Simulation summary

## an antiparallel bilayer of PtS2 sliding from AbC AcB to AbC BaC stacking, at -4% biaxial strain, sites lettered from the bottom, anions in capitals
rev-vdW-DF2 results
remark: not checked against measurements
peak interlayer shear stress: 488 MPa